{"formula": "BaZnPb", "sg": "P63/mmc", "xc": "r²SCAN", "N(EF) including spin-orbit coupling [per eV per atom]": 0.16}
{"formula": "Pt12AuIn3", "sg": "P4/mmm", "xc": "r²SCAN", "real part of the relative permittivity at 633 nm": -10, "imaginary part of the relative permittivity at 633 nm": 29}
{"formula": "Rb2Ga4O7", "sg": "P-31m", "xc": "r²SCAN + spin-orbit coupling", "r2SCAN band gap with spin-orbit coupling [eV]": 3.66}
{"formula": "Cs3NaAg2As2", "sg": "Pm", "xc": "r²SCAN+rVV10 shifted to the HSE06 gap", "static refractive index n(0)": 2.67, "ε∞": 7.12, "refractive index at a wavelength of 589 nm": 3.38, "long-wavelength birefringence": 0.402, "birefringence at 589 nm": 0.739, "direct absorption edge (α = 1 μm⁻¹) [eV]": 1.65}